Relaxed structures from a DFT study of a neutral S atom on Si's site in Br-covered Si(001)-2×1

They can include metastable forms and reference structures, such as a clean host or a free molecule. Learned potentials proposed many of the starting structures, and made any amorphous part.

A slab (Br16H32SSi223), relaxed in r2SCAN+rVV10 with the first 64 atoms held:
272
Lattice="15.3748 0 0 0 15.3748 0 0 0 32.5" pbc="T T F"
H 1.133 1.922 6
H 2.711 1.922 6
H 4.977 1.922 6
H 6.554 1.922 6
H 8.82 1.922 6
H 10.398 1.922 6
H 12.664 1.922 6
H 14.242 1.922 6
H 1.133 5.766 6
H 2.711 5.766 6
H 4.977 5.766 6
H 6.554 5.766 6
H 8.82 5.766 6
H 10.398 5.766 6
H 12.664 5.766 6
H 14.242 5.766 6
H 1.133 9.609 6
H 2.711 9.609 6
H 4.977 9.609 6
H 6.554 9.609 6
H 8.82 9.609 6
H 10.398 9.609 6
H 12.664 9.609 6
H 14.242 9.609 6
H 1.133 13.453 6
H 2.711 13.453 6
H 4.977 13.453 6
H 6.554 13.453 6
H 8.82 13.453 6
H 10.398 13.453 6
H 12.664 13.453 6
H 14.242 13.453 6
Si 0 1.922 6.968
Si 3.844 1.922 6.968
Si 7.687 1.922 6.968
Si 11.531 1.922 6.968
Si 0 5.766 6.968
Si 3.844 5.766 6.968
Si 7.687 5.766 6.968
Si 11.531 5.766 6.968
Si 0 9.609 6.968
Si 3.844 9.609 6.968
Si 7.687 9.609 6.968
Si 11.531 9.609 6.968
Si 0 13.453 6.968
Si 3.844 13.453 6.968
Si 7.687 13.453 6.968
Si 11.531 13.453 6.968
Si 0 0 8.327
Si 3.844 0 8.327
Si 7.687 0 8.327
Si 11.531 0 8.327
Si 0 3.844 8.327
Si 3.844 3.844 8.327
Si 7.687 3.844 8.327
Si 11.531 3.844 8.327
Si 0 7.687 8.327
Si 3.844 7.687 8.327
Si 7.687 7.687 8.327
Si 11.531 7.687 8.327
Si 0 11.531 8.327
Si 3.844 11.531 8.327
Si 7.687 11.531 8.327
Si 11.531 11.531 8.327
Si 1.922 0 9.682
Si 5.766 0 9.687
Si 9.609 0 9.682
Si 13.453 0 9.686
Si 1.922 3.843 9.682
Si 5.765 3.844 9.687
Si 9.609 3.843 9.682
Si 13.453 3.843 9.687
Si 1.922 7.688 9.682
Si 5.766 7.687 9.687
Si 9.609 7.688 9.682
Si 13.453 7.688 9.687
Si 1.922 11.531 9.682
Si 5.766 11.531 9.687
Si 9.609 11.531 9.682
Si 13.453 11.531 9.686
Si 1.922 1.921 11.038
Si 5.765 1.922 11.048
Si 9.609 1.921 11.038
Si 13.453 1.921 11.047
Si 1.921 5.766 11.037
Si 5.766 5.766 11.048
Si 9.61 5.765 11.037
Si 13.453 5.766 11.046
Si 1.922 9.61 11.038
Si 5.766 9.609 11.048
Si 9.609 9.61 11.038
Si 13.453 9.61 11.047
Si 1.922 13.453 11.039
Si 5.766 13.453 11.049
Si 9.609 13.453 11.039
Si 13.453 13.453 11.044
Si 0.006 1.921 12.402
Si 3.838 1.921 12.402
Si 7.693 1.922 12.402
Si 11.526 1.921 12.402
Si 0.005 5.766 12.401
Si 3.837 5.766 12.401
Si 7.694 5.765 12.401
Si 11.526 5.765 12.401
Si 0.005 9.611 12.401
Si 3.838 9.609 12.402
Si 7.694 9.61 12.402
Si 11.525 9.611 12.401
Si 0.003 13.453 12.399
Si 3.838 13.453 12.403
Si 7.693 13.453 12.403
Si 11.527 13.453 12.399
Si 3.834 0 13.763
Si 7.697 0.001 13.762
Si 0.008 3.843 13.759
Si 3.834 3.844 13.76
Si 7.698 3.844 13.76
Si 11.523 3.843 13.759
Si 0.008 7.688 13.759
Si 3.833 7.687 13.76
Si 7.698 7.687 13.76
Si 11.523 7.688 13.759
Si 0.008 11.534 13.76
Si 3.835 11.53 13.762
Si 7.697 11.531 13.763
Si 11.523 11.533 13.76
Si 0.007 15.373 13.76
Si 11.523 15.372 13.76
Si 5.766 0.001 15.103
Si 13.452 0 15.102
Si 1.92 3.842 15.137
Si 5.766 3.844 15.098
Si 9.612 3.842 15.137
Si 13.453 3.844 15.1
Si 1.919 7.689 15.136
Si 5.766 7.687 15.098
Si 9.611 7.689 15.137
Si 13.452 7.687 15.1
Si 1.92 11.534 15.137
Si 5.766 11.53 15.103
Si 9.611 11.534 15.139
Si 13.453 11.531 15.102
Si 1.92 15.372 15.139
Si 9.611 15.373 15.138
Si 5.766 5.766 16.449
Si 1.917 1.92 16.503
Si 5.766 1.926 16.453
Si 9.614 1.92 16.504
Si 13.452 1.923 16.453
Si 1.916 5.766 16.501
Si 9.615 5.765 16.502
Si 13.453 5.766 16.451
Si 1.916 9.612 16.502
Si 5.766 9.605 16.453
Si 9.614 9.611 16.504
Si 13.452 9.608 16.453
Si 1.924 13.452 16.51
Si 5.766 13.453 16.455
Si 9.608 13.453 16.51
Si 13.453 13.453 16.453
Si 3.871 1.922 17.835
Si 7.66 1.92 17.836
Si 11.562 1.924 17.842
Si 15.344 1.922 17.84
Si 3.867 5.767 17.828
Si 7.664 5.764 17.829
Si 11.561 5.766 17.84
Si 15.344 5.765 17.839
Si 3.87 9.613 17.833
Si 7.66 9.608 17.836
Si 11.561 9.608 17.842
Si 15.344 9.608 17.84
Si 3.876 13.454 17.845
Si 7.656 13.452 17.845
Si 11.56 13.454 17.84
Si 15.347 13.451 17.839
Si 3.891 0.007 19.202
Si 7.645 0.004 19.202
Si 11.576 0.002 19.199
Si 15.333 -0.001 19.197
Si 3.87 3.849 19.185
Si 7.66 3.847 19.186
Si 11.576 3.847 19.203
Si 15.328 3.845 19.2
Si 3.868 7.686 19.182
Si 7.66 7.681 19.187
Si 11.576 7.685 19.203
Si 15.328 7.685 19.201
Si 3.888 11.526 19.202
Si 7.643 11.524 19.202
Si 11.574 11.531 19.198
Si 15.331 11.529 19.198
Si 1.923 0.002 20.466
Si 9.611 0.003 20.468
Si 1.918 3.846 20.468
Si 9.611 3.847 20.471
Si 1.919 7.685 20.467
Si 9.611 7.683 20.472
Si 1.921 11.529 20.466
Si 9.609 11.528 20.467
Si 5.769 0.016 20.649
Si 13.455 -0.001 20.643
Si 5.765 3.755 20.557
Si 5.761 7.778 20.554
Si 5.765 11.515 20.648
Si 13.453 11.532 20.643
Si 13.454 3.847 20.653
Si 13.452 7.684 20.653
Si 1.924 1.923 21.796
Si 9.61 1.924 21.799
Si 1.928 5.766 21.793
Si 9.6 5.765 21.801
Si 1.923 9.608 21.796
Si 9.608 9.607 21.798
Si 1.923 13.453 21.791
Si 9.61 13.453 21.791
Si 13.456 1.918 22.036
S 5.762 5.765 22.018
Si 13.453 9.612 22.036
Si 5.767 13.453 22.037
Si 13.454 13.453 22.038
Si 5.77 1.936 22.056
Si 13.454 5.765 22.054
Si 5.766 9.595 22.055
Si 0.096 1.92 23.283
Si 3.75 1.919 23.288
Si 7.788 1.923 23.296
Si 11.442 1.916 23.282
Si 0.109 5.765 23.284
Si 3.688 5.767 23.328
Si 7.847 5.762 23.347
Si 11.425 5.764 23.285
Si 0.094 9.613 23.281
Si 3.747 9.611 23.29
Si 7.784 9.609 23.293
Si 11.439 9.611 23.282
Si 0.097 13.453 23.28
Si 3.75 13.453 23.278
Si 7.784 13.453 23.278
Si 11.436 13.451 23.28
Si 0.724 3.84 24.495
Si 3.135 3.829 24.51
Si 8.413 3.827 24.525
Si 10.824 3.836 24.496
Si 0.717 7.692 24.493
Si 3.13 7.702 24.513
Si 8.406 7.703 24.52
Si 10.817 7.691 24.496
Si 0.716 11.534 24.49
Si 3.127 11.537 24.492
Si 8.404 11.537 24.492
Si 10.816 11.532 24.491
Si 0.717 15.373 24.491
Si 3.129 15.369 24.492
Si 8.406 15.369 24.493
Si 10.818 15.371 24.491
Br 11.552 0 26.587
Br 15.36 0 26.588
Br 3.881 3.844 26.597
Br 7.686 3.834 26.619
Br 11.576 3.846 26.586
Br 15.371 3.847 26.593
Br 3.868 7.69 26.603
Br 7.674 7.693 26.613
Br 11.56 7.682 26.59
Br 15.355 7.681 26.589
Br 3.861 11.537 26.589
Br 7.669 11.536 26.588
Br 11.547 11.529 26.589
Br 15.355 11.529 26.586
Br 3.864 15.371 26.587
Br 7.673 15.368 26.59

A slab (Br16H32SSi223), relaxed in r2SCAN+rVV10 with the first 64 atoms held:
272
Lattice="15.3748 0 0 0 15.3748 0 0 0 32.5" pbc="T T F"
H 1.133 1.922 6
H 2.711 1.922 6
H 4.977 1.922 6
H 6.554 1.922 6
H 8.82 1.922 6
H 10.398 1.922 6
H 12.664 1.922 6
H 14.242 1.922 6
H 1.133 5.766 6
H 2.711 5.766 6
H 4.977 5.766 6
H 6.554 5.766 6
H 8.82 5.766 6
H 10.398 5.766 6
H 12.664 5.766 6
H 14.242 5.766 6
H 1.133 9.609 6
H 2.711 9.609 6
H 4.977 9.609 6
H 6.554 9.609 6
H 8.82 9.609 6
H 10.398 9.609 6
H 12.664 9.609 6
H 14.242 9.609 6
H 1.133 13.453 6
H 2.711 13.453 6
H 4.977 13.453 6
H 6.554 13.453 6
H 8.82 13.453 6
H 10.398 13.453 6
H 12.664 13.453 6
H 14.242 13.453 6
Si 0 1.922 6.968
Si 3.844 1.922 6.968
Si 7.687 1.922 6.968
Si 11.531 1.922 6.968
Si 0 5.766 6.968
Si 3.844 5.766 6.968
Si 7.687 5.766 6.968
Si 11.531 5.766 6.968
Si 0 9.609 6.968
Si 3.844 9.609 6.968
Si 7.687 9.609 6.968
Si 11.531 9.609 6.968
Si 0 13.453 6.968
Si 3.844 13.453 6.968
Si 7.687 13.453 6.968
Si 11.531 13.453 6.968
Si 0 0 8.327
Si 3.844 0 8.327
Si 7.687 0 8.327
Si 11.531 0 8.327
Si 0 3.844 8.327
Si 3.844 3.844 8.327
Si 7.687 3.844 8.327
Si 11.531 3.844 8.327
Si 0 7.687 8.327
Si 3.844 7.687 8.327
Si 7.687 7.687 8.327
Si 11.531 7.687 8.327
Si 0 11.531 8.327
Si 3.844 11.531 8.327
Si 7.687 11.531 8.327
Si 11.531 11.531 8.327
Si 1.922 -0.001 9.683
Si 5.766 -0.001 9.687
Si 9.609 0 9.681
Si 13.452 0 9.686
Si 1.922 3.843 9.682
Si 5.766 3.843 9.687
Si 9.609 3.843 9.681
Si 13.453 3.843 9.687
Si 1.922 7.688 9.682
Si 5.766 7.687 9.687
Si 9.609 7.688 9.681
Si 13.453 7.688 9.687
Si 1.922 11.532 9.683
Si 5.766 11.531 9.687
Si 9.609 11.531 9.681
Si 13.452 11.532 9.686
Si 1.922 1.921 11.039
Si 5.768 1.921 11.048
Si 9.61 1.921 11.036
Si 13.452 1.92 11.047
Si 1.921 5.766 11.038
Si 5.767 5.765 11.048
Si 9.61 5.766 11.036
Si 13.451 5.766 11.046
Si 1.922 9.611 11.039
Si 5.769 9.61 11.048
Si 9.61 9.61 11.036
Si 13.452 9.611 11.047
Si 1.921 13.453 11.042
Si 5.768 13.453 11.049
Si 9.609 13.453 11.037
Si 13.447 13.453 11.046
Si 0.004 1.919 12.401
Si 3.841 1.92 12.4
Si 7.697 1.921 12.403
Si 11.524 1.921 12.401
Si 0.003 5.766 12.4
Si 3.839 5.766 12.4
Si 7.696 5.765 12.401
Si 11.524 5.766 12.401
Si 0.004 9.613 12.401
Si 3.841 9.611 12.4
Si 7.697 9.61 12.403
Si 11.524 9.61 12.401
Si 3.841 13.453 12.403
Si 7.697 13.453 12.404
Si 11.52 13.453 12.404
Si 15.373 13.453 12.399
Si 3.841 0 13.762
Si 7.704 0 13.764
Si 11.517 0.001 13.763
Si 0.003 3.842 13.757
Si 3.836 3.843 13.757
Si 7.703 3.843 13.76
Si 11.521 3.843 13.759
Si 0.002 7.689 13.757
Si 3.836 7.688 13.757
Si 7.702 7.687 13.76
Si 11.521 7.689 13.759
Si 0.002 11.535 13.761
Si 3.842 11.531 13.761
Si 7.704 11.531 13.764
Si 11.517 11.531 13.763
Si 0.002 15.371 13.761
Si 5.775 0 15.104
Si 13.444 0.001 15.104
Si 1.918 3.839 15.127
Si 5.77 3.842 15.095
Si 9.613 3.843 15.143
Si 13.448 3.843 15.101
Si 1.918 7.692 15.126
Si 5.77 7.689 15.095
Si 9.613 7.688 15.143
Si 13.448 7.688 15.101
Si 1.922 11.54 15.128
Si 5.775 11.532 15.104
Si 13.445 11.53 15.104
Si 1.922 15.366 15.129
Si 9.611 0.004 15.152
Si 9.611 11.528 15.153
Si 5.771 5.766 16.441
Si 1.909 1.912 16.486
Si 5.775 1.925 16.452
Si 9.611 1.929 16.523
Si 13.435 1.924 16.456
Si 1.908 5.766 16.483
Si 9.621 5.765 16.509
Si 13.442 5.766 16.452
Si 1.909 9.619 16.485
Si 5.775 9.606 16.452
Si 9.611 9.602 16.523
Si 13.435 9.607 16.455
Si 1.943 13.452 16.508
Si 5.785 13.453 16.458
Si 9.624 13.453 16.517
Si 13.453 13.453 16.454
Si 3.864 1.901 17.807
Si 15.337 1.913 17.823
Si 3.862 5.766 17.8
Si 7.666 5.765 17.83
Si 15.34 5.765 17.826
Si 3.864 9.632 17.806
Si 15.337 9.618 17.823
Si 3.9 13.454 17.85
Si 15.359 13.452 17.821
Si 7.657 1.932 17.86
Si 11.555 1.937 17.868
Si 11.56 5.766 17.859
Si 7.657 9.598 17.86
Si 11.555 9.594 17.868
Si 7.676 13.453 17.85
Si 11.571 13.453 17.858
Si 3.836 3.833 19.135
Si 3.836 7.701 19.134
Si 3.919 0.009 19.205
Si 7.675 0.004 19.209
Si 11.591 0.007 19.216
Si 15.302 3.835 19.173
Si 7.665 3.871 19.216
Si 11.552 3.86 19.241
Si 7.665 7.659 19.216
Si 11.552 7.671 19.241
Si 15.303 7.695 19.173
Si 3.917 11.524 19.205
Si 7.673 11.526 19.209
Si 11.59 11.525 19.215
Si 15.346 11.538 19.182
Si 15.347 15.366 19.182
Si 1.892 3.825 20.424
Si 1.893 7.706 20.424
Si 1.938 11.538 20.447
Si 1.939 15.367 20.446
Si 9.631 0.016 20.494
Si 5.705 3.794 20.536
Si 9.597 3.889 20.547
Si 9.597 7.642 20.547
Si 5.704 7.739 20.534
Si 9.63 11.515 20.494
Si 13.486 11.534 20.643
Si 13.487 15.372 20.644
Si 5.807 0.031 20.656
Si 13.458 3.849 20.658
Si 13.457 7.682 20.658
Si 5.805 11.501 20.656
Si 1.862 5.765 21.709
Si 1.944 1.914 21.767
Si 9.638 1.938 21.833
S 5.6 5.767 21.793
Si 1.944 9.616 21.766
Si 9.638 9.593 21.833
Si 1.947 13.453 21.784
Si 9.635 13.453 21.8
Si 13.499 1.917 22.035
Si 9.543 5.765 21.963
Si 13.498 9.615 22.035
Si 5.801 13.453 22.042
Si 13.477 13.453 22.04
Si 5.84 1.97 22.073
Si 13.469 5.765 22.062
Si 5.838 9.561 22.072
Si 3.705 5.767 23.108
Si 3.789 1.897 23.227
Si 3.789 9.634 23.229
Si 0.145 1.931 23.285
Si 11.501 1.911 23.287
Si 0.124 5.765 23.289
Si 11.467 5.766 23.311
Si 0.145 9.601 23.283
Si 11.499 9.619 23.287
Si 0.124 13.454 23.275
Si 3.778 13.453 23.271
Si 7.814 13.453 23.289
Si 11.462 13.453 23.289
Si 7.852 1.984 23.371
Si 7.85 9.547 23.37
Si 7.848 5.763 23.611
Si 3.251 3.844 24.388
Si 3.248 7.687 24.39
Si 0.749 0.001 24.485
Si 3.16 0.001 24.48
Si 8.43 0.001 24.5
Si 10.847 -0.001 24.497
Si 10.972 3.816 24.543
Si 0.829 3.856 24.477
Si 0.825 7.676 24.476
Si 10.968 7.715 24.545
Si 0.749 11.531 24.484
Si 3.16 11.53 24.48
Si 8.429 11.529 24.5
Si 10.846 11.531 24.497
Si 8.584 3.842 24.674
Si 8.581 7.688 24.672
Br 4.158 3.891 26.407
Br 4.15 7.639 26.411
Br 0.008 0.003 26.577
Br 3.898 0.028 26.573
Br 11.567 0.002 26.599
Br 0.271 3.844 26.625
Br 11.905 3.832 26.56
Br 0.262 7.686 26.623
Br 11.896 7.7 26.564
Br 0.006 11.527 26.576
Br 3.896 11.504 26.573
Br 11.565 11.53 26.599
Br 7.699 11.562 26.597
Br 7.7 15.341 26.598
Br 7.977 3.743 26.812
Br 7.97 7.782 26.809

A slab (Br16H32SSi223), relaxed in r2SCAN+rVV10 with the first 64 atoms held:
272
Lattice="15.3748 0 0 0 15.3748 0 0 0 32.5" pbc="T T F"
H 1.133 1.922 6
H 2.711 1.922 6
H 4.977 1.922 6
H 6.554 1.922 6
H 8.82 1.922 6
H 10.398 1.922 6
H 12.664 1.922 6
H 14.242 1.922 6
H 1.133 5.766 6
H 2.711 5.766 6
H 4.977 5.766 6
H 6.554 5.766 6
H 8.82 5.766 6
H 10.398 5.766 6
H 12.664 5.766 6
H 14.242 5.766 6
H 1.133 9.609 6
H 2.711 9.609 6
H 4.977 9.609 6
H 6.554 9.609 6
H 8.82 9.609 6
H 10.398 9.609 6
H 12.664 9.609 6
H 14.242 9.609 6
H 1.133 13.453 6
H 2.711 13.453 6
H 4.977 13.453 6
H 6.554 13.453 6
H 8.82 13.453 6
H 10.398 13.453 6
H 12.664 13.453 6
H 14.242 13.453 6
Si 0 1.922 6.968
Si 3.844 1.922 6.968
Si 7.687 1.922 6.968
Si 11.531 1.922 6.968
Si 0 5.766 6.968
Si 3.844 5.766 6.968
Si 7.687 5.766 6.968
Si 11.531 5.766 6.968
Si 0 9.609 6.968
Si 3.844 9.609 6.968
Si 7.687 9.609 6.968
Si 11.531 9.609 6.968
Si 0 13.453 6.968
Si 3.844 13.453 6.968
Si 7.687 13.453 6.968
Si 11.531 13.453 6.968
Si 0 0 8.327
Si 3.844 0 8.327
Si 7.687 0 8.327
Si 11.531 0 8.327
Si 0 3.844 8.327
Si 3.844 3.844 8.327
Si 7.687 3.844 8.327
Si 11.531 3.844 8.327
Si 0 7.687 8.327
Si 3.844 7.687 8.327
Si 7.687 7.687 8.327
Si 11.531 7.687 8.327
Si 0 11.531 8.327
Si 3.844 11.531 8.327
Si 7.687 11.531 8.327
Si 11.531 11.531 8.327
Si 1.922 0.001 9.682
Si 5.766 0 9.687
Si 9.609 0 9.682
Si 13.453 0 9.687
Si 1.922 3.844 9.681
Si 5.766 3.844 9.687
Si 9.609 3.844 9.681
Si 13.453 3.844 9.687
Si 1.922 7.687 9.681
Si 5.766 7.687 9.687
Si 9.609 7.687 9.681
Si 13.453 7.687 9.687
Si 1.922 11.531 9.682
Si 5.766 11.531 9.687
Si 9.609 11.531 9.682
Si 13.453 11.531 9.687
Si 1.922 1.923 11.038
Si 5.766 1.922 11.048
Si 9.609 1.923 11.037
Si 13.452 1.923 11.048
Si 1.922 5.766 11.038
Si 5.766 5.766 11.047
Si 9.609 5.766 11.038
Si 13.453 5.765 11.047
Si 1.922 9.608 11.038
Si 5.766 9.608 11.048
Si 9.609 9.608 11.037
Si 13.452 9.609 11.048
Si 1.922 13.453 11.036
Si 5.766 13.453 11.048
Si 9.609 13.453 11.038
Si 13.452 13.453 11.048
Si 0.005 1.923 12.401
Si 3.838 1.924 12.401
Si 7.694 1.923 12.402
Si 11.524 1.923 12.402
Si 0.006 5.765 12.402
Si 3.838 5.766 12.402
Si 7.693 5.765 12.401
Si 11.525 5.766 12.401
Si 0.005 9.607 12.401
Si 3.838 9.608 12.401
Si 7.694 9.608 12.402
Si 11.524 9.608 12.402
Si 0.005 13.453 12.4
Si 3.838 13.454 12.4
Si 7.694 13.452 12.402
Si 11.524 13.453 12.402
Si 0.008 0.001 13.757
Si 3.836 0.002 13.758
Si 7.698 0.001 13.76
Si 11.521 0.002 13.76
Si 0.007 3.844 13.762
Si 3.836 3.845 13.762
Si 7.697 3.845 13.762
Si 11.521 3.845 13.762
Si 0.008 7.686 13.762
Si 3.836 7.687 13.762
Si 7.697 7.686 13.762
Si 11.521 7.686 13.762
Si 0.008 11.53 13.757
Si 3.836 11.531 13.757
Si 7.698 11.529 13.76
Si 11.521 11.53 13.76
Si 1.922 0 15.133
Si 5.766 0.003 15.098
Si 9.609 0.001 15.141
Si 13.453 0.003 15.098
Si 1.922 3.844 15.137
Si 5.768 3.845 15.102
Si 9.609 3.845 15.141
Si 13.45 3.845 15.102
Si 1.922 7.687 15.137
Si 5.768 7.686 15.102
Si 9.609 7.686 15.141
Si 13.451 7.686 15.102
Si 1.922 11.531 15.133
Si 5.766 11.529 15.097
Si 9.609 11.529 15.141
Si 13.452 11.528 15.097
Si 5.763 13.453 16.442
Si 13.455 13.453 16.442
Si 1.922 1.92 16.501
Si 5.77 1.924 16.453
Si 9.61 1.925 16.51
Si 13.45 1.923 16.453
Si 1.922 5.765 16.504
Si 5.77 5.766 16.456
Si 9.609 5.765 16.512
Si 13.449 5.765 16.456
Si 1.922 9.611 16.501
Si 5.769 9.608 16.452
Si 9.609 9.606 16.51
Si 13.449 9.608 16.453
Si 1.922 13.453 16.498
Si 9.609 13.453 16.506
Si 3.873 1.919 17.831
Si 7.666 1.926 17.847
Si 11.554 1.925 17.846
Si 15.347 1.918 17.831
Si 3.873 5.766 17.835
Si 7.661 5.766 17.848
Si 11.558 5.766 17.848
Si 15.345 5.765 17.835
Si 3.872 9.612 17.831
Si 7.664 9.606 17.845
Si 11.553 9.605 17.846
Si 15.346 9.612 17.831
Si 3.872 13.453 17.828
Si 7.652 13.453 17.829
Si 11.567 13.453 17.829
Si 15.346 13.453 17.828
Si 3.883 3.841 19.188
Si 7.647 3.848 19.211
Si 11.574 3.847 19.209
Si 15.335 3.84 19.188
Si 3.883 7.69 19.188
Si 7.645 7.684 19.209
Si 11.572 7.684 19.21
Si 15.335 7.69 19.188
Si 3.887 11.534 19.189
Si 7.642 11.536 19.193
Si 11.577 11.535 19.194
Si 15.333 11.534 19.189
Si 3.886 15.371 19.189
Si 7.641 15.37 19.194
Si 11.577 15.37 19.193
Si 15.332 15.371 19.189
Si 9.609 11.565 20.449
Si 9.61 15.341 20.45
Si 9.611 3.715 20.454
Si 1.922 3.841 20.459
Si 1.921 7.689 20.459
Si 9.608 7.817 20.451
Si 1.923 11.533 20.456
Si 1.921 15.373 20.456
Si 5.759 3.835 20.633
Si 13.46 3.836 20.633
Si 5.759 7.694 20.632
Si 13.46 7.695 20.633
Si 5.761 11.539 20.636
Si 13.458 11.538 20.636
Si 5.761 15.367 20.637
Si 13.457 15.366 20.636
S 9.609 5.76 21.745
Si 1.922 1.919 21.784
Si 9.61 1.855 21.791
Si 1.922 5.765 21.784
Si 1.922 9.612 21.784
Si 9.609 9.676 21.789
Si 1.922 13.453 21.785
Si 9.609 13.453 21.795
Si 5.759 1.913 22.024
Si 13.46 1.913 22.024
Si 5.772 5.765 21.999
Si 13.446 5.765 21.999
Si 5.759 9.618 22.024
Si 13.46 9.618 22.024
Si 5.766 13.452 22.039
Si 13.453 13.452 22.039
Si 7.78 1.887 23.25
Si 7.78 9.643 23.25
Si 11.438 9.642 23.248
Si 0.097 1.918 23.273
Si 3.747 1.918 23.274
Si 11.439 1.887 23.251
Si 0.084 5.766 23.275
Si 3.76 5.765 23.275
Si 7.77 5.764 23.265
Si 11.447 5.762 23.263
Si 0.097 9.612 23.274
Si 3.747 9.612 23.273
Si 0.097 13.452 23.275
Si 3.747 13.453 23.275
Si 7.783 13.452 23.279
Si 11.435 13.452 23.279
Si 8.423 3.813 24.393
Si 10.798 3.813 24.394
Si 8.421 7.716 24.391
Si 10.796 7.715 24.388
Si 0.713 3.844 24.479
Si 3.13 3.844 24.48
Si 0.714 7.687 24.48
Si 3.131 7.687 24.479
Si 0.716 11.532 24.486
Si 3.129 11.532 24.486
Si 8.403 11.538 24.486
Si 10.814 11.537 24.485
Si 0.715 15.373 24.486
Si 3.128 15.373 24.486
Si 8.404 15.366 24.486
Si 10.815 15.365 24.487
Br 7.641 3.877 26.474
Br 11.577 3.874 26.477
Br 11.58 7.649 26.469
Br 7.643 7.653 26.474
Br 3.861 -0.001 26.582
Br 7.669 0.011 26.582
Br 11.548 0.008 26.583
Br 15.355 0.001 26.581
Br 3.848 3.842 26.581
Br 15.371 3.842 26.581
Br 3.849 7.688 26.581
Br 15.372 7.689 26.582
Br 3.864 11.53 26.581
Br 7.67 11.52 26.583
Br 11.55 11.517 26.581
Br 15.358 11.531 26.582
